Calculated properties

KGaH4 in Pnma, Zn on Ga's site | DFT-HSE06 (remark: further charges may be stable) | trap level E_t − E_v (+/-): 3.49 eV | trap depth E_c − E_t (+/-): 2.75 eV
1T-Se2Ti | r2SCAN+rVV10 | minimum titanium–selenium bond distance d_min: 2.55 Å
C20H4F10O6 in P21/c, F-site vacancy (V_F), 4e site (0.1, 0.03, 0.67) | r2SCAN+rVV10 with HSE06 band edges | no-phonon line energy for hole trapping by the defect in charge state -1: 3.25 eV | reorganisation energy λ for hole capture by a centre of charge -1: 0.45 eV | mean phonon energy E_ph for capture of a hole by the -1 charge state: 95 meV | classical barrier height E_b for nonradiative h⁺ capture at q = -1: 4.37 eV | vertical emission energy for radiative hole capture by the -1 state: 2.80 eV | full width at half maximum of the emission band at 300 K for hole capture at charge -1: 0.50 eV
Al8La3Y(10-10) slab in P3m1, terminated by LaYAl over 2 Al and, on the other side, terminated by La2Al over 2 Al | DFT-r2SCAN | average surface formation energy: 1.13 J m-2 | tensile surface stress averaged over both faces and all in-plane directions: 2.1 N/m
AgCuGeHgS4 in I-4, Ag-site vacancy (V_Ag), Δμ at the growth limit of lowest defect ΔH_f | r2SCAN with HSE06 band edges | formation energy (charge 0, Fermi level at VBM): 0.96 eV | formation energy (charge -1, Fermi level at VBM): 1.00 eV
ordered ZnTe0.5S0.5 in Cm, Te-on-Zn antisite (Te_Zn), Wyckoff 2a (0.23, 0, 0.75), at the chemical potential limit that most favors the defect | r2SCAN with HSE06 band edges | formation energy (charge +2, Fermi level at VBM): 1.49 eV | formation energy (charge +1, Fermi level at VBM): 1.56 eV | formation energy (charge 0, Fermi level at VBM): 2.30 eV | formation energy (charge -1, Fermi level at VBM): 3.51 eV | formation energy (charge -2, Fermi level at VBM): 5.19 eV
rhombohedral perovskite AlLaO3, O-site vacancy (V_O) | r2SCAN with HSE06 band edges (remark: further charges may be stable) | trap level E_t − E_v (2+/+): 3.50 eV | trap depth E_c − E_t (2+/+): 1.81 eV | trap level E_t − E_v (+/0): 3.95 eV | trap depth E_c − E_t (+/0): 1.37 eV
orthorhombic CaGe2O5, O-site vacancy (V_O), 4f position, fractional coordinates 0, 0.5, 0.29 | r2SCAN with HSE06 band edges (remark: further charges may be stable) | trap level E_t − E_v (2+/0): 3.58 eV | trap depth E_c − E_t (2+/0): 1.30 eV
Al20CaCr2(110) slab in Fd-3m, terminated by a half-occupied layer of CrAl over 2 Al | DFT-r2SCAN | vacuum work function: 4.28 eV
Ba3Cu2O5 in Immm, (001) surface, ending in BaO over CuO | DFT-r2SCAN | Cu magnetic moment (topmost sites, within atomic spheres): 0.43 μ_B
N3Sc2Y in P-3m1, Co at the Sc position (Co_Sc) | r2SCAN with HSE06 band edges | trap level E_t − E_v (+/0): 0.13 eV | trap depth E_c − E_t (+/0): 0.78 eV | trap level E_t − E_v (0/-): 0.66 eV | trap depth E_c − E_t (0/-): 0.26 eV
double perovskite MgMoO6Sr2 in I4/m, Nb at the Mo position (Nb_Mo) | r2SCAN with HSE06 band edges | zero-phonon line energy E_ZPL for capture of an electron by the defect with charge 0: 2.64 eV | d_FC (electron capture, initial charge state 0): 1.02 eV | average phonon energy for electron capture in charge state 0: 50 meV | Huang–Rhys factor S (lower bound, electron capture, q = 0): 20.5 | classical ΔE_b for nonradiative electron capture at charge 0: 0.64 eV | photoluminescence peak energy for radiative recombination of a conduction-band electron with the defect in charge state 0: 1.62 eV